Computed values

When aqueous-phase [B(C2H3O2)2(OH)(H2O)] (tetrahedral, singlet, ligand bound by 2 carboxyl O; ligand, in any protonation state: acetate) is calculated with ωB97M-V/SMD//B3LYP-D4 with no outer waters, the lowest boron–carboxyl oxygen Wiberg bond order is 0.72, the max WBI(B–O_carboxyl) is 0.73, the B–OH Wiberg bond index is 0.94 and the WBI for the B–O_water bond is 0.56.

When a regular Si-O bond near the interface of SiO2 on Si0.5Ge0.5(001) strained to Si (0.6 Å into the Si0.5Ge0.5 from interface 1, total charge 0, reaction: Si-O + H2O → Si-OH + H-O) is calculated with r2SCAN+rVV10 (remark: one path at one site in one model; not checked against measurements), the energy of the initial state with respect to the neutral site plus free H2O is -0.28 eV, the energy at the top of the minimum-energy path relative to the unreacted neutral site and isolated H2O is 1.34 eV and the E_FS relative to neutral site + H2O(g) is 0.79 eV.

When La on Hf's site next to interstitial H in HfZrO4 (Pc) (polar orthorhombic phase, Hf and Zr in alternate (001) planes, charge -1, spin 1/2, about C1 symmetry, nucleus: Zr with 7 O at 2.07 to 2.30 Å, with the most spin) is calculated with DD-PBE0 on HSE06 geometries (remark: hardly checked against measurements for such a metal; this charge is never the stable one; the orbital term is left out, and may be large; the isotropic part lacks core polarization), the anisotropic component (A∥ − A_iso)/2 of the ⁹¹Zr hyperfine tensor is -16.2 MHz.

When perovskite BaTiO3 with 1 La_Ba and 1 Li_Ba substitutions in 8 formula units (stress-free P4mm structure, most stable ordering found, pseudocubic frame with a ≤ b ≤ c) is calculated with PBEsol on r2SCAN+rVV10 geometries (remark: not checked against measurements), the average BEC of La along a is 4.20 e, the mean La BEC along b is 4.20 e, the average c-axis Born charge of lanthanum is 4.18 e, the average BEC of Ti along a is 6.92 e, the mean Ti BEC along b is 6.92 e and the average c-axis Born charge of titanium is 5.51 e.

When an O atom (neighbours Ga at 1.90 Å (which has 3 O), Ga at 1.93 Å (5 O), Zn at 2.12 Å (4 O), Ga at 2.14 Å (5 O); 3.04 Å from the defect) at an O vacancy holding one H (charge 0; as H on metal; the missing O was bonded to 2 Ga and 2 Zn; nearest metals Ga at 1.8 Å, Ga at 2.0 Å, Zn at 2.1 Å, Zn at 2.7 Å and Zn at 2.8 Å) in amorphous oxide of Ga and Zn in the atomic ratio 2:1 is calculated with LAK on r2SCAN geometries (remark: a learned potential made the glass; this form is never the stable one in HSE06), the s-channel spin population in the atom's projector augmented-wave sphere is 0.009 electrons and the p-orbital spin population in the atom's PAW sphere is 0.066 electrons.

We ran HISS on potassium on the gallium site in monoclinic Ga2O3 (at the Ga site with 6 O neighbors (average distance 2.00 Å), spin moment 1 μB in the +1 charge state and 0 μB in the 0 charge state) (remark: the same atoms are lower as another defect) and found that its total mass-weighted distortion ΔQ (+1/0) is 2.64 amu^½ Å and its maximum displacement of any atom between the q = +1 and q = 0 geometries is 0.20 Å.

We ran HSE06 ΔSCF on r2SCAN+rVV10 geometries on a surface Hf atom (bonded to 6 O, and to N of the adsorbate; 0.9 Å below the adsorbate-free surface's top heavy atom; one of 2 alike) beside the adsorbed product of the step SiH(NMe2)3 → SiH(NMe2)2* + NMe2* on pristine monoclinic HfO2(-111) (at a coverage of 0.76/nm²) (remark: its lab check passed, but had no case like this; the product may have lower forms; less sure for a transition metal in a compound) and found that its Hf 4f7/2 CLS relative to the substrate component is 0.26 eV.

We ran rev-vdW-DF2 on Ir(hfac)(CO)2 adsorbed on Ir(211) precovered with 7.7 CO per nm² (1.82 nm² cell, hfac: hexafluoroacetylacetonate) (remark: this method missed its lab check on clean surfaces; it may split as it lands; an adsorbed state may be short-lived) and found that its adsorption energy penalty vs. the clean surface (positive = weaker binding) is 2.81 eV.

When an O atom (of a hydroxyl; neighbours Zn at 2.10 Å (which has 4 O), In at 2.24 Å (6 O), In at 2.30 Å (6 O); H at 0.984 Å; 0.98 Å from the defect) at interstitial H (charge +1; as a hydroxyl; nearest metals Zn at 2.4 Å, Zn at 2.4 Å, In at 2.5 Å, In at 2.6 Å and In at 2.7 Å) in amorphous In-Ga-Zn oxide (In:Ga:Zn = 2:1:3) (1 eV broadening, energy scale calibrated to ZnO's measured peak) is calculated with r2SCAN with a full core hole (remark: such values missed their lab check; a learned potential made the glass), the oxygen K-edge photoabsorption onset (defined by σ reaching 0.25 Mb) is 533.55 eV, the E_centroid (O K-edge XAS, 528–548 eV) is 539.18 eV, the X-ray absorption peak energy E_p (O K edge, 1st of 2 peaks) is 536.6 eV and the photon energy of O K-edge absorption peak 2 of 2 is 538.0 eV.

We ran DD-PBE0 on HSE06 geometries on sulfur on the oxygen site adjacent to a silicon-site vacancy in α-quartz SiO2 (P3221, #154) (charge -1, spin 1/2, about C1 symmetry, nucleus: Si with 4 O at 1.58 to 1.65 Å, 3.23 Å from the atom with the most spin) (remark: this charge is never the stable one) and found that its Voronoi spin population of the atom is 0.008 electrons.

We ran r2SCAN on r2SCAN+rVV10 geometries on a free-standing rutile (P42/mnm) SnO2(110) slab with 6 cation layers (2×1 in-plane supercell, bare slab, 1 Zn replacing Sn plus 1 O vacancy in a 43 Å² cell, dopants in the topmost cation layer) (remark: not checked against measurements) and found that its solution energy (taking up wurtzite ZnO and giving off rutile SnO2) is 0.395 eV per Zn and its doping-induced change in the vacuum level difference (dopant-side surface minus opposite surface) is -0.70 eV.

We ran HSE06 on aluminum on the magnesium site adjacent to titanium on the magnesium site in B1 MgO (charge +1, spin 1, about C2v symmetry, nucleus: O with 1 Al at 1.96 Å, 4 Mg at 2.08 to 2.30 Å and 1 Ti at 2.16 Å, 2.16 Å from the atom with the most spin, mean of 2 alike) and found that its ¹⁷O isotropic hyperfine coupling constant is 1.45 MHz, its axial component of the ¹⁷O hyperfine tensor, (A∥ − A_iso)/2 is 1.05 MHz, its eQV_zz/h at the ¹⁷O nucleus is -1.34 MHz, its quadrupolar asymmetry parameter η_Q is 0.02, its Voronoi spin population of the atom is 0.039 electrons and its p-orbital spin population in the atom's PAW sphere is 0.006 electrons.